Computed values

- Pm-3m NiAl(111) on F-43m GaP(111)B, fit 3: r²SCAN+rVV10 with HSE06 band edges (remark: this method failed a lab check: a barrier's change between two metals on one substrate) electron Schottky barrier 1.44 eV, hole Schottky barrier 0.772 eV
- β-AlIn₀.₅Ga₀.₅O₃/β-Al₀.₂₅Ga₁.₇₅O₃ interface on β-Ga₂O₃(2̄01): a dielectric-dependent hybrid + SOC (remark: this method failed a lab check: barrier for holes) valence band lineup (β-AlIn₀.₅Ga₀.₅O₃ measured from β-Al₀.₂₅Ga₁.₇₅O₃) 0.251 eV
- ZrIr₃(100) (Pm3̄m)/YNiSb(100) (F4̄3m): r²SCAN+rVV10 (remark: this method failed a lab check: work of separation) work of separation (WoS) 3.62 J m⁻²
- CoSi₂Ta₂ [C2/m]: r2SCAN meta-GGA ΔHf -0.60 eV/atom